Simulation summary

According to hybrid DFT (HSE06), Cu2Si [Fm-3m] (remark: without LO-TO splitting) has a highest zone-center phonon frequency of 315 cm⁻¹.
At the PET-OMat-S (machine-learned potential) level, B2 AlCo ([001], [110] shear strain component = +3%) (remark: without LO-TO splitting) shows a highest zone-center phonon frequency of 348 cm⁻¹.
At the MACE-MPA-0 (machine-learned potential) level, Cu2GeSSe2 [Cmc2_1] (remark: without LO-TO splitting) shows a highest zone-center phonon frequency of 290 cm⁻¹.
At the DFT-PBEsol level, ordered K1.5Na0.5O [P-4m2] (remark: without LO-TO splitting) shows a highest zone-center phonon frequency of 311 cm⁻¹.